Simulation summary

Q: What does transition-state theory on ωB97M-V//PBE0-D3(BJ) give for the gas-phase reaction Cu(Me-amd)2 + H2O → Cu(OH)(Me-amd) + HMe-amd (Me-amd: N,N'-dimethylacetamidinato) (remark: not checked against measurements; the saddle lies below the separated products; the reactants first form a complex; the barrier from the reactants' complex may be much higher)?
A: The log10 of the rate per molecule in s⁻¹ at a co-reactant partial pressure of 100 Pa and 200 °C is 2.4, the log10 of the rate per molecule in s⁻¹ at a co-reactant partial pressure of 100 Pa and 300 °C is 2.5 and the log10 of the rate per molecule in s⁻¹ at a co-reactant partial pressure of 100 Pa and 400 °C is 2.5.

Q: What does r²SCAN+rVV10 give for the band of the wag of NH2 bonded to Hf and Si (mixed with the rock of NH2 bonded to Si; twist of NH2 bonded to Hf and Si; the higher in wavenumber of 2 such; one mode per cell) at the reacting site after the step N-HfCl(NH2)2* + NH3 → N-Hf(NH2)3* + HCl (earlier: HfCl4 binds at N-H and loses Cl as HCl, then NH3 replaces the grafted group's Cl with NH2, releasing HCl (twice)) on β-Si₃N₄(0001) (NH₂: 6.0 nm⁻², NH: 6.0 nm⁻²) (computational cell 1.5 nm² in area) (remark: the product may have lower forms)?
A: The share of the assigned vibration in the band is 44 %.

Q: What does DD-r²SCAN give for the Tc_Zr defect in baddeleyite (zirconium dioxide) (spin magnetic moments of 1 and 2 μB in charge states -2 and -3, respectively) (remark: the spin is unsure; one charge is never the lowest (negative U))?
A: The (3-/2-) triple acceptor level above the valence band is 5.45 eV and the (3-/2-) triple acceptor level below the conduction band is 0.56 eV.

Task: estimate the r²SCAN+rVV10 result for Sr-substituted polar orthorhombic Hf₀.₅Zr₀.₅O₂ with Sr on 3.12% of cation sites and 1.56% of the O sites vacant to compensate it ((111) epitaxial film, biaxial strain of +3%, alloy modelled by one Zr₁₆Hf₁₅SrO₆₃ SQS, spatially uniform switching where the spacer layers turn polar and the polar layers turn into spacers) (remark: this method missed its lab check; real films switch at far lower fields).
Answer: intrinsic switching field from the maximum slope of the energy path, forward 10.9 MV/cm and intrinsic coercive field from max. dE/dP along the path, backward switching 10.3 MV/cm